First-principles data

Within r²SCAN+rVV10, InI (Cmcm) is found to have a ΔHf of -0.52 eV/atom. In experiments on InI (Cmcm), the formation enthalpy is -116 kJ/mol (orthorhombic).

Within r²SCAN+rVV10, the (0001) ordered Bi2Te2.5S0.5 surface (R-3m) is found to have a surface energy per unit area of 0.15 J/m².